First-principles data

Compound; Functional; Remark; Result
hydroxylated wurtzite ZnO(10-10), with 3.0 terminal OH, 3.0 bridging OH and 3.0 H2O per nm²; HSE06//r2SCAN+rVV10; a thin slab's edges, which may be those of its other face; "energy of the top of the valence band relative to the vacuum level -6.81 eV; vacuum-aligned conduction band minimum -3.67 eV"
free-standing monolayer WS2 (2H) under 2% biaxial tension; r2SCAN+rVV10; such values missed their lab check; E_V relative to E_vac -5.82 eV
bare α-quartz SiO2(0001), closed by siloxane bridges; r2SCAN+rVV10; a thin slab's edges, which may be those of its other face; "valence band maximum relative to the vacuum level -8.75 eV; conduction band minimum relative to the vacuum level -2.25 eV"
bare InAs(110); HSE06//r2SCAN+rVV10; a thin slab's edges, which may be those of its other face; "energy of the top of the valence band relative to the vacuum level -5.23 eV; vacuum-aligned conduction band minimum -3.98 eV"
Ge(100)-(2×1), with one OH and one H on each dimer, and every OH on the same side of the row; r2SCAN+rVV10; a thin slab's edges, which may be those of its other face; "energy of the top of the valence band relative to the vacuum level -5.05 eV; vacuum-aligned conduction band minimum -3.73 eV"
free-standing monolayer ZrNCl (β); r2SCAN+rVV10+SOC; such values missed their lab check; E_V relative to E_vac -6.95 eV
free-standing monolayer GeSe (puckered); rev-vdW-DF2; such values missed their lab check; E_V relative to E_vac -4.71 eV
free-standing monolayer GaSe; r2SCAN+rVV10; such values missed their lab check; E_V relative to E_vac -6.08 eV
free-standing monolayer 1T-ZrSe2; DFT-HSE06; such values missed their lab check; E_V relative to E_vac -6.18 eV
hydroxylated monoclinic HfO2(001), with 7.6 bridging OH per nm²; r2SCAN+rVV10; a thin slab's edges, which may be those of its other face; "energy of the top of the valence band relative to the vacuum level -7.09 eV; vacuum-aligned conduction band minimum -2.26 eV"
bare α-MoO3(010); HSE06//r2SCAN+rVV10; a thin slab's edges, which may be those of its other face; "energy of the top of the valence band relative to the vacuum level -9.62 eV; vacuum-aligned conduction band minimum -6.35 eV"
bare rutile GeO2(110); HSE06//r2SCAN+rVV10; a thin slab's edges, which may be those of its other face; "energy of the top of the valence band relative to the vacuum level -9.12 eV; vacuum-aligned conduction band minimum -5.63 eV"
fluorinated α-Al2O3(0001), with 5.1 terminal F and 5.1 bridging F per nm²; HSE06//r2SCAN+rVV10; a thin slab's edges, which may be those of its other face; "energy of the top of the valence band relative to the vacuum level -11.17 eV; vacuum-aligned conduction band minimum -3.56 eV"
hydroxylated hexagonal La2O3(0001), with 10.0 OH per nm²; r2SCAN+rVV10; "one of several forms of this termination; the surface is metastable, as it has a lower form; a thin slab's edges, which may be those of its other face"; energy of the top of the valence band relative to the vacuum level -4.59 eV
fluorinated β-Ga2O3(010), with 2.9 terminal F and 8.7 bridging F per nm²; r2SCAN+rVV10; "the surface is metastable, as it has a lower form; a thin slab's edges, which may be those of its other face"; "energy of the top of the valence band relative to the vacuum level -8.92 eV; vacuum-aligned conduction band minimum -5.59 eV"
a free monolayer of WSe2; r2SCAN+rVV10; a thin slab's edges, which may be those of its other face; "energy of the top of the valence band relative to the vacuum level -5.35 eV; vacuum-aligned conduction band minimum -3.65 eV"
Si(100)-(2×1), with one NH2 and one H on each dimer, and every NH2 on the same side of the row; r2SCAN+rVV10; a thin slab's edges, which may be those of its other face; "energy of the top of the valence band relative to the vacuum level -4.46 eV; vacuum-aligned conduction band minimum -3.20 eV"
free-standing monolayer 1T-SnS2; dielectric-dependent range-separated hybrid r2SCAN; such values missed their lab check; E_V relative to E_vac -8.03 eV
free-standing monolayer MoS2 (2H) under 4% biaxial tension; dielectric-dependent range-separated hybrid r2SCAN; such values missed their lab check; E_V relative to E_vac -6.36 eV
fluorinated rutile TiO2(110), with 5.2 terminal F and 5.2 bridging F per nm²; HSE06//r2SCAN+rVV10; "this level lies at the slab's back; the surface is metastable, as it has a lower form; a thin slab's edges, which may be those of its other face"; "energy of the top of the valence band relative to the vacuum level -9.92 eV; vacuum-aligned conduction band minimum -6.65 eV"
GaN(0001), with OH on three in four of the top Ga atoms and H2O on the rest; r2SCAN+rVV10; "the slab has an unscreened polarization field; the surface is metastable, as it has a lower form; a thin slab's edges, which may be those of its other face"; "energy of the top of the valence band relative to the vacuum level -6.54 eV; vacuum-aligned conduction band minimum -3.90 eV"
4H-SiC(0001), with one OH on each top Si atom; HSE06//r2SCAN+rVV10; "an idealized termination; a thin slab's edges, which may be those of its other face"; "energy of the top of the valence band relative to the vacuum level -6.27 eV; vacuum-aligned conduction band minimum -2.91 eV"
free-standing monolayer WSi2N4; DFT-HSE06; such values missed their lab check; E_V relative to E_vac -5.48 eV
fluorinated bixbyite In2O3(111), with 10.1 F per nm²; HSE06//r2SCAN+rVV10; "one of several forms of this termination; this level lies at the slab's back; a thin slab's edges, which may be those of its other face"; energy of the top of the valence band relative to the vacuum level -8.43 eV
GaAs(110), with one OH on each top Ga and one H on each top As; r2SCAN+rVV10; "the surface is metastable, as it has a lower form; a thin slab's edges, which may be those of its other face"; "energy of the top of the valence band relative to the vacuum level -5.19 eV; vacuum-aligned conduction band minimum -3.52 eV"
free-standing monolayer 1T-HfSe2; rev-vdW-DF2; such values missed their lab check; E_V relative to E_vac -5.69 eV
bare GaP(110); HSE06//r2SCAN+rVV10; a thin slab's edges, which may be those of its other face; "energy of the top of the valence band relative to the vacuum level -5.78 eV; vacuum-aligned conduction band minimum -4.18 eV"
a free monolayer of MoSe2; HSE06//r2SCAN+rVV10; a thin slab's edges, which may be those of its other face; "energy of the top of the valence band relative to the vacuum level -5.73 eV; vacuum-aligned conduction band minimum -3.82 eV"
free-standing monolayer GaS; rev-vdW-DF2; such values missed their lab check; E_V relative to E_vac -6.45 eV
fluorinated monoclinic ZrO2(001), with 7.5 bridging F per nm²; r2SCAN+rVV10; a thin slab's edges, which may be those of its other face; "energy of the top of the valence band relative to the vacuum level -8.13 eV; vacuum-aligned conduction band minimum -3.70 eV"
free-standing monolayer 2H-MoTe2; dielectric-dependent range-separated hybrid r2SCAN; such values missed their lab check; E_V relative to E_vac -5.40 eV